Computed values

PBEsol+U predicts that Zn2SSe (#115) (+2.4% (110) biaxial strain) has a lowest q = 0 optical phonon frequency ν_opt (minus sign if imaginary) of 79.49 cm-1.

CHGNet 0.3.0 (machine-learned potential) gives Ir2WTiO8 (#6) a lowest q = 0 optical phonon frequency ν_opt (minus sign if imaginary) of -106.9 cm-1.

PBE0 gives InBN2 (#156) a calculated smallest direct gap of 2.623 eV.

DFT (PBE) gives BiSbO4 (#65) a formation energy of -1.27 eV per atom.

DFT (PBEsol) gives BaCl2 (Pnma) (-1.2% biaxial strain in the (001) plane) an E_strained − E_unstrained of 1.483 meV per atom and an average in-plane normal stress (+ tensile, − compressive) of -0.643 GPa.

B3LYP gives CdPbS2 (#156) (fixed CdHgS2 cell) a calculated VBM–CBM gap of 1.60 eV.

DFT (PBE) gives arsenopyrite-type RuSbS a hole effective mass mh* harmonically averaged over directions of 0.598 m0.

DFT-LDA gives RuNiSi (F-43m) a mass per unit volume of 7.868 g/cm³, a ⟨dNN⟩ of 2.344 Å, a unit-cell parameter a of 5.413 Å and a mean distance between the ruthenium site and the 4 closest atoms of 2.344 Å.

DFT (PBE) predicts that WCoSi (Pnma) has a V/N of 12.7 Å³ per atom.

PET-OMat-S (machine-learned potential) gives CsRbAl2Cl6 (F-43m) a B0 of 21 GPa.

DFT (PBEsol) predicts that CrMoO6 (#99) has a V/N of 13.4 Å³ per atom.

MACE-MPA-0 (machine-learned potential) predicts that InBPSb (R3m) (at 3 GPa) has a C44 of 21.62 GPa, a ν_VRH of 0.344, a polycrystalline longitudinal sound velocity of 4.802 km s⁻¹, an aggregate shear-wave velocity VS of 2.340 km s⁻¹ and a Debye characteristic temperature from elastic data of 281.8 K.

PET-OMat-S (machine-learned potential) gives Pt3CoGeSi3 (#6) (5 GPa) a V/N of 14.3 Å³ per atom.

DFT (PBE) predicts that a sheet of LuLaTe6 (-1.2% biaxial strain in its plane) has a near-Fermi-level density of states (DOS, window half-width ≈ 0.2 eV) of 0.257 states/eV per atom, an E_strained − E_unstrained of 3.348 meV per atom and an average in-plane stress (tensile positive) of -2.078 N/m.

PET-OMat-S (machine-learned potential) gives Cr5Se8 (#164) (2 GPa) a V/N of 19.4 Å³ per atom.

DFT (PBE) gives CdMnTi2O6 (#148) (ordered, space group R-3, 100% unlike pairs) a maximum local spin moment of 4.008 μB and a ΔE relative to the R3 configuration of 4.066 meV per atom.

DFT (PBEsol) predicts that MgLu2Ta (#225) has a formation energy of 0.35 eV per atom.

PBE+D3(BJ) gives kieserite-type MgH2SeO5 (C2/c) (-1.5% uniaxial strain along [010]) a calculated smallest direct gap of 3.287 eV.

DFT (PBEsol) gives L12 Ag3Au (Pm-3m) a formation energy of -0.05 eV per atom.

revPBE predicts that Al3P2As (#44) (remark: doubtful: it includes the strain energy of another functional's geometry) has a formation energy of -0.58 eV per atom.

DFT (PBE) gives BaSrF2Cl2 (#74) a unit-cell parameter a of 6.081 Å, a cell parameter along the b axis of 6.123 Å, a length of lattice vector c of 14.37 Å, a mass per unit volume of 4.146 g/cm³, a ⟨dNN⟩ of 2.768 Å and a shortest Ba–neighbor distance in the first coordination shell of 2.677 Å.

DFT (PBE) predicts that LiCoPO4 (R-3) (remark: not the ground state) has a formation energy of -1.83 eV per atom.

PET-OMat-S (machine-learned potential) predicts that Ta5Nb5Ge6 (#8) has a lowest q = 0 optical phonon frequency ν_opt (minus sign if imaginary) of 87.31 cm-1.

DFT (PBE) gives a two-dimensional crystal of Mo2SeS3 (+2.4% uniaxial strain along the shortest lattice vector) (remark: doubtful) an IP of 5.52 eV.

GLLB-SC predicts that MgCd2SSe2 (#44) ((001) in-plane biaxial strain of -3.6%, no out-of-plane cell relaxation) has a calculated smallest direct gap of 2.633 eV.

DFT (PBE) gives TaNbP2 (#25) (ordered, space group Pmm2, 25% unlike pairs) a near-Fermi-level density of states (DOS, window half-width ≈ 0.4 eV) of 0.225 states/eV per atom.

As measured, GeO2 (P3121) has a band gap of 6.6 eV (hexagonal, quartz type). r2SCAN meta-GGA predicts that α-quartz GeO2 has a calculated VBM–CBM gap of 3.87 eV.

HSE06@PBE gives Li2NbBiO6 (#148) (+0.75% (0001) biaxial strain) a calculated VBM–CBM gap of 2.65 eV.

DFT (PBEsol) predicts that HfNb3O8 (#71) has a V/N of 11.9 Å³ per atom.

r2SCAN meta-GGA gives Al8As7Sb (#6) (ε_[010] = +2.4%, uniaxial) a calculated smallest direct gap of 1.555 eV.

DFT (PBEsol) predicts that a two-dimensional crystal of WMoTe4 (under an in-plane biaxial strain of +0.75%) has a near-Fermi-level density of states (DOS, window half-width ≈ 0.2 eV) of 0.186 states/eV per atom, an E_strained − E_unstrained of 1.376 meV per atom and an average in-plane stress (tensile positive) of 0.959 N/m.

DFT (PBE) gives CaSrHfTiO6 (#216) a formation energy of -3.22 eV per atom.